DFT results

formula & symmetry & system & experiment & method & remark & result \\
\hline
orthorhombic zinc monoarsenide(100) surface & - & 8.6 Å thick film & - & PBEsol+U & - & electron affinity (EA) 4.27 eV \\
t-tellurium(0001) surface & - & 10.0 Å thick film & - & DFT-PBEsol & doubtful: it includes the strain energy of another functional's geometry & E_surf 0.39 J/m2 \\
As2Ga3P(10-10) surface & P63mc & 3.4 Å thick film & - & RPBE & - & electron affinity (EA) 3.05 eV \\
F6KRbRh & F-43m & neutral vacant rubidium site, supercell size: 36 atoms & - & DFT-PBE & doubtful & density of states within about 0.4 eV of the Fermi energy 0.505 states/eV per atom; spin polarization P close to the Fermi level -81.59 % \\
alpha-Ti & P63/mmc & (0001) surface, 13.9 Å film & Ti (P63/mmc): mean surface energy 1.7 J/m² & EAM (force field) & - & E_surf 1.28 J/m2 \\
HfSe2TaTe2 & Pm & atomically thin sheet, 2-layer & - & DFT (LDA) & doubtful & work function φ 4.70 eV \\
MnTaSe2Te2 & P-6m2 & Pb substituting for Mn, 1 in 4 & - & rVV10 & not the ground state & ΔE_sub 1.79 eV \\
Sc5InN6 & Cmmm & - & - & DFT-PBEsol & - & a 4.506 angstrom; length of lattice vector b 13.53 angstrom; c-axis length 4.505 angstrom \\
Fe3Pt & - & (111)-oriented film, ~9 Å thick & - & DFT-PBEsol & doubtful & spin polarization P close to the Fermi level -77.10 % \\
C4GeSi3Sn2(11-20) surface & R3m & 5.1 Å thick film & - & DFT-PBEsol & - & E_surf 1.41 J/m2 \\
layered Li2MnO3 & C2/m & neutral vacant lithium site (site 3 of 3), supercell size: 36 atoms & - & DFT-r2SCAN & doubtful: the moment doesn't fit the electron count, so bands are partly filled on this k-mesh & net spin magnetisation per cell 0.735 μB; largest atomic spin magnetic moment 2.705 μB \\
ordered HgTe0.5Se0.5 & P-4m2 & - & - & DFT-PBE & - & average volume per atom 33.7 Å^3/atom \\
O4TaW(100) surface & Cmmm & 14.0 Å thick film & - & DFT-PBE & doubtful: it includes the strain energy of another functional's geometry & E_surf 1.34 J/m2 \\
Al6AsP3Sb2(100) surface & C2 & 18.4 Å thick film & - & DFT-PBEsol & - & electron affinity (EA) 4.52 eV \\
GeSSn2Te2(11-20) surface & P3m1 & 8.4 Å thick film & - & DFT-HSE06 & - & electron affinity (EA) 3.87 eV \\
Hf3S4Se2 & - & sheet & - & DFT-PBEsol & - & E_vac − E_VBM 5.82 eV \\